Computed values

Task: estimate the HSE06 hybrid DFT result for an ultrathin sheet of Ga4TeSeS2 (remark: doubtful).
Answer: electron affinity (EA) 3.6 eV

Q: What does r2SCAN meta-GGA give for the (100) tetragonal MgHg2Zn2Se5 surface (I-4m2) (8.3 Å film)?
A: The electron affinity (EA) is 4.3 eV.

Task: estimate the DFT (PBEsol) result for the (010) monoclinic MgBeCd2Te4 surface (Cm) (11.0 Å film).
Answer: electron affinity (EA) 3.6 eV

Q: What does DFT (PBEsol) give for the (001) barite-type TlO4Cl surface (3.7 Å film)?
A: The electron affinity (EA) is 2.7 eV.

Q: What does rVV10 give for an ultrathin sheet of orthorhombic MgSnO2 (Pmm2) (1 layer) (remark: doubtful)?
A: The electron affinity (EA) is 2.4 eV.

Q: What does HSE06 hybrid DFT give for the (010) monoclinic MgY2HfO6 surface (P2_1/c) (5.7 Å film)?
A: The electron affinity (EA) is 2.0 eV.

Q: What does DFT-LDA give for the (11-20) rhombohedral Ga4BP5 surface (R3m) (7.4 Å film)?
A: The electron affinity (EA) is 4.5 eV.

Q: What does HISS give for an ultrathin sheet of LaTlI?
A: The electron affinity (EA) is 3.6 eV.

Task: estimate the r2SCAN meta-GGA result for the (100) tetragonal Ag3AsS4 surface (I-42m) (5.6 Å film).
Answer: electron affinity (EA) 4.2 eV

Task: estimate the HSE06 hybrid DFT result for the (010) surface of K2PbSSe (P21/m) (10.8 Å film).
Answer: electron affinity (EA) 2.2 eV

Task: estimate the GAM result for the (100) tetragonal GaAl4P2As3 surface (I-4m2) (5.9 Å film).
Answer: electron affinity (EA) 4.7 eV

Q: What does HSE06 hybrid DFT give for the (110) tetragonal NaAgC2 surface (P4/mmm) (13.1 Å film)?
A: The electron affinity (EA) is 3.4 eV.

Q: What does HSE06 hybrid DFT give for the (010) monoclinic AuAsTe surface (Cm) (6.0 Å film)?
A: The electron affinity (EA) is 4.9 eV.

Task: estimate the HSE03 result for the (10-10) trigonal Sn2NiF6 surface (P-3) (15.2 Å film).
Answer: electron affinity (EA) 2.8 eV

Task: estimate the r²SCAN+rVV10 result for the (001) cubic IrAsTe surface (P2_13) (6.2 Å film).
Answer: electron affinity (EA) 4.5 eV

Q: What does DFT (PBEsol) give for the (11-20) trigonal KLiHgF6 surface (P312) (8.1 Å film) (remark: doubtful: the cells may differ in a second way, such as a distortion that only some of them made, so their differences needn't come from the stated change)?
A: The electron affinity (EA) is 7.6 eV.